Compound, Space group, System, Functional, Remark, CBM effective mass [m₀]
Al5In3P4As4, P1, -, r2SCAN meta-GGA, -, 0.35
Cu3AgO2, No. 166, -, r2SCAN meta-GGA, -, 1.17
ZrSn3Se2S6, No. 12, -, r²SCAN+D3(BJ), -, 0.54
ScCu3In2O6, No. 12, -, r²SCAN+D3(BJ)-ATM, -, 0.62
WMoS2Te2, No. 8, -, r²SCAN+D3(BJ), -, 0.56
Cs4Sb3As2P, Cm, -, DFT (PBE), -, 0.69
BiSbNb2Cl16, No. 5, -, PBE+D3(BJ), -, 2.34
Be3ZnS2Te2, No. 160, -, vdW-DF-cx, doubtful, 0.25
4H-stannic sulfide, -, "free-standing 2D crystal, N = 2 layers", PBE+D3(BJ), -, 0.38
Rb2Tl2BrCl5, No. 107, -, PBEsol+D3(BJ), -, 0.23
Pb2ZrTiO6 (lead zirconate titanate 50/50), No. 38, -, DFT-LDA, doubtful, 0.94
WMo2S6, No. 8, -, DFT-LDA, doubtful, 0.59
GaTe (gallium monotelluride), No. 160, "free-standing 2D crystal, 1-layer slab", optB88-vdW, -, 0.30
HfSSe, No. 12, "free-standing 2D crystal, N = 2 layers", DFT-LDA, -, 0.33
Mg4SnGeSi2N8, No. 1, -, DFT (PBEsol), -, 0.30
cubic strontium nickel tungstate, No. 225, -, SCAN, -, 2.60
Zr2S3Se, -, sheet, DFT (PBEsol), -, 0.41
YScTaNbO8, P2, -, WC, doubtful, 2.70
Hg2AlIn3Se8, No. 5, -, PBE+D3, -, 0.10
Pb2SeSO6, -, free-standing 2D crystal, DFT (PBE), -, 0.98
SnPtS4, P2/m, "sheet, 3 layers", DFT-LDA, -, 0.67
ScGa3O6, No. 146, -, DFT (PBE), -, 0.31
Cd3Br2Cl4, P-1, -, PBE+D3(BJ), -, 0.34
Al2GaPAs2, No. 1, -, r2SCAN meta-GGA, doubtful, 0.33
Sn3S2Se4, No. 146, -, r2SCAN meta-GGA, -, 0.31
NaLiAg8Cl10, No. 2, -, PBE+D4, -, 0.30
Sn2AsBr, Pmn21, -, rev-vdW-DF2, -, 0.22
BN (boron nitride), No. 187, "free-standing 2D crystal, N = 3 layers", DFT-LDA, -, 0.51
AlSe (aluminium monoselenide), No. 12, "free-standing 2D crystal, N = 2 layers", r²SCAN+D3(BJ), -, 0.38
Cd5HgS3Te3, Pm, -, mBJ, -, 0.17
YSc2AlN4, No. 160, -, DFT (PBE), doubtful: the gap is so narrow that the bands may be inverted, 0.27
ordered W0.25Mo0.75S2, No. 25, -, PW91, doubtful, 0.73